[SevenNet-0 (machine-learned potential)] SrOsF6 [R-3m, no. 166] (remark: doubtful: the cell is unstable against strain in DFT): elastic stiffness coefficient c11 = 34.45 GPa, elastic stiffness coefficient c12 = 101.0 GPa, elastic stiffness coefficient c13 = 42.30 GPa, elastic stiffness coefficient c33 = 86.68 GPa, elastic stiffness coefficient c44 = -2.28 GPa
[DFT-PBEsol] LaAg3Sb2 [P-3m1, no. 164]: elastic stiffness coefficient c11 = 149.2 GPa, elastic stiffness coefficient c12 = 62.28 GPa, elastic stiffness coefficient c13 = 47.69 GPa, elastic stiffness coefficient c33 = 101.8 GPa, elastic stiffness coefficient c44 = 10.99 GPa
[MACE-MPA-0 (machine-learned potential)] Ti6C [P-31m, no. 162], on the lattice of Sc6C: elastic stiffness coefficient c11 = 6.86 GPa, elastic stiffness coefficient c12 = 15.11 GPa, elastic stiffness coefficient c13 = -8.43 GPa, elastic stiffness coefficient c33 = 20.87 GPa, elastic stiffness coefficient c44 = -2.76 GPa
[DFT-r2SCAN] MgBr2 [Fm-3m, no. 225] (remark: doubtful: the cell is unstable against strain in DFT): elastic stiffness coefficient c11 = 123.2 GPa, elastic stiffness coefficient c12 = 2.70 GPa, elastic stiffness coefficient c44 = -18.03 GPa
[DFT-PBEsol] Ba2ZnB2O6 [R-3m] (remark: doubtful: the cell is unstable against strain in DFT): elastic stiffness coefficient c11 = 210.0 GPa, elastic stiffness coefficient c12 = 146.8 GPa, elastic stiffness coefficient c13 = 54.46 GPa, elastic stiffness coefficient c33 = 107.7 GPa, elastic stiffness coefficient c44 = -3.97 GPa
[DFT-PBEsol] WMoN2 [P-6m2, no. 187], on the lattice of NbMoN2 (remark: doubtful: the result may have an error that comes from the set-up or the analysis): elastic stiffness coefficient c11 = 581.7 GPa, elastic stiffness coefficient c12 = 172.2 GPa, elastic stiffness coefficient c13 = 227.4 GPa, elastic stiffness coefficient c33 = 687.4 GPa
[DFT-r2SCAN] Pb4ZnS2Se3 [R-3m] (remark: doubtful: the cell is unstable against strain in DFT): elastic stiffness coefficient c11 = 58.34 GPa, elastic stiffness coefficient c12 = 70.62 GPa, elastic stiffness coefficient c13 = 44.61 GPa, elastic stiffness coefficient c33 = 89.30 GPa, elastic stiffness coefficient c44 = 20.79 GPa
[DFT-r2SCAN] Ba2GaO3Br [P4/nmm] (remark: doubtful: the cell is unstable against strain in DFT): elastic stiffness coefficient c11 = 111.3 GPa, elastic stiffness coefficient c12 = 67.60 GPa, elastic stiffness coefficient c13 = 15.61 GPa, elastic stiffness coefficient c33 = -3.90 GPa, elastic stiffness coefficient c44 = 27.26 GPa
[DFT-PBEsol] NiRu [Pm-3m, no. 221] (remark: doubtful: the cell is unstable against strain in DFT): elastic stiffness coefficient c11 = 252.7 GPa, elastic stiffness coefficient c12 = 301.7 GPa, elastic stiffness coefficient c44 = 211.2 GPa
[DFT-HSE06] Ba2BO3Br [P321, no. 150] (remark: doubtful: the cell is unstable against strain in DFT): elastic stiffness coefficient c11 = 32.63 GPa, elastic stiffness coefficient c12 = 41.53 GPa, elastic stiffness coefficient c13 = 9.19 GPa, elastic stiffness coefficient c33 = 26.50 GPa, elastic stiffness coefficient c44 = 2.60 GPa
[DFT-PBEsol] V2PdLi [P4/mmm] (remark: doubtful: the cell is unstable against strain in DFT): elastic stiffness coefficient c11 = 120.5 GPa, elastic stiffness coefficient c12 = 196.2 GPa, elastic stiffness coefficient c13 = 111.7 GPa, elastic stiffness coefficient c33 = 212.3 GPa, elastic stiffness coefficient c44 = 70.66 GPa
[PET-OMat-S (machine-learned potential)] CdGe2 [R-3m], on the lattice of MgGe2: elastic stiffness coefficient c11 = 87.28 GPa, elastic stiffness coefficient c12 = 47.30 GPa, elastic stiffness coefficient c13 = 71.82 GPa, elastic stiffness coefficient c33 = 70.52 GPa, elastic stiffness coefficient c44 = 10.02 GPa